Computed values

Compound, Space group, System, Theory, Remark, Result
Ca4LaO(BO3)3, Cm, site: Ca1, "r²SCAN+U ΔSCF, scaled to measurement", -, energy of Eu²⁺'s lowest 4f-5d absorption 2.26 eV; energy of Eu²⁺'s 5d-4f emission 1.22 eV
Ca-Cu-Ga compound CaCu2Ga2, No. 129, -, DFT-r2SCAN, -, elongation of the equilibrium shape 1; flatness of the equilibrium shape 1.03; share of the equilibrium shape on its main form of face 44 %; mean surface energy of the equilibrium shape 1.05 J/m²; formation energy of a 5 nm particle -0.194 eV per atom; sphericity of the equilibrium shape 0.95
Sc-Co-Ru compound Sc4CoRu3, No. 139, (100) surface, DFT-r2SCAN, -, work function 3.93 eV
scandium hafnium nitride (Sc2HfN2), No. 166, (01-18) surface, DFT-r2SCAN, -, work function 2.61 eV
Y-Au-Ga compound Y3Au4Ga4, No. 71, -, DFT-r2SCAN, -, bulk modulus 98 GPa
RbSbSe2, P-1, -, r²SCAN+rVV10, -, volume 32.6 Å³/atom
dysprosium silver telluride (DyAgTe2), No. 113, -, "HSE06 with spin-orbit coupling where it matters, averaged at 300 K, over all directions", without spin-orbit coupling, mean hole mass in HSE06 0.41 mₑ
strontium iridium oxide (Sr4IrO6), No. 167, -, DFT-r2SCAN, -, bulk modulus 106 GPa
La2C2Cl, No. 15, -, r²SCAN+rVV10, -, formation energy -1.19 eV/atom
niobium(IV) telluride, No. 194, -, r²SCAN+D4, -, bulk modulus 30 GPa
lithium nickel manganese oxide (LiNiMnO4), No. 74, -, r²SCAN+U, -, largest atomic moment 2.64 μB; magnetisation 0.70 T; lead of parallel spins over the best other order 4 meV per magnetic atom
barium copper antimonide (BaCu3Sb2), No. 12, -, r²SCAN+rVV10, -, volume 21.9 Å³/atom
ilmenite-type ZnMnO3 (0001), -, -, r²SCAN+rVV10, -, surface energy 0.88 J/m2
Ag2BeSiTe4, I-42m, -, r²SCAN+rVV10, -, calculated least direct gap 0.49 eV
RbBO2, R-3c, -, DFT-HSE06, -, calculated least direct gap 5.73 eV
Ce-Rh-Al compound CeRhAl, No. 62, -, DFT-r2SCAN, -, volume 19.8 Å³/atom
Ag8Cd4SnSi3Te8Se8, No. 5, -, r²SCAN+rVV10, -, density 5.78 g/cm³; energy above competing phases 65 meV/atom; cohesive energy 3.11 eV/atom
lanthanum gadolinium oxide (La2GdO3), No. 164, -, DFT-r2SCAN, -, elongation of the equilibrium shape 1; flatness of the equilibrium shape 1.02; mean surface energy of the equilibrium shape 0.95 J/m²; formation energy of a 5 nm particle -2.920 eV per atom; sphericity of the equilibrium shape 0.93
HfTeSe, No. 156, -, r²SCAN+rVV10, -, volume 28.1 Å³/atom
BiScTe3, P2/m, -, rev-vdW-DF2, -, magnetic moment 0.00 μB/atom
Zr3O3N2, No. 63, Bi(Zr), "the study of a defect (r²SCAN, against HSE06's band edges)", -, "defect's formation energy in mid-gap, under the growth that favours it 4.86 eV"
strontium copper iron oxide (Sr16Cu7FeO28), No. 1, -, DFT-HSE06, -, formation energy -2.01 eV/atom
AgPtTeO6, No. 15, -, DFT-r2SCAN, -, formation energy -0.70 eV/atom
Sc4Te2Se3, No. 12, -, DFT-r2SCAN, -, bulk modulus 59 GPa
magnesium mercury sulfide (MgHgS2), No. 115, -, DFT-HSE06, -, formation energy -0.91 eV/atom
copper mercury aluminum telluride (CuHg2AlTe4), No. 31, -, r²SCAN+rVV10, -, density 6.79 g/cm³; energy above competing phases 7 meV/atom; cohesive energy 2.68 eV/atom
calcium tin telluride (CaSn4Te5), No. 166, -, DFT-r2SCAN, -, volume 32.7 Å³/atom
Sc-Rh-Ga compound Sc5Rh2Ga4, No. 55, (101) surface, DFT-r2SCAN, -, surface energy 1.55 J/m2
Sr2AuP, P21/m, Rb on Sr's site, "r²SCAN+rVV10, against HSE06's band edges", -, "defect's deepest level, from the nearer band edge 0.41 eV; defect's donor level, below the conduction-band bottom 0.81 eV; dopant acceptor level above the valence-band top 0.41 eV"
Ba8PbW16O51(TeO3)7, No. 8, -, DFT-r2SCAN, -, magnetic moment 0.00 μB/atom
tetragonal dimanganese boride (211), No. 140, -, DFT-r2SCAN, -, work function 4.65 eV
Gd2ZrO5, Pnma, -, DFT-r2SCAN, -, volume 14.8 Å³/atom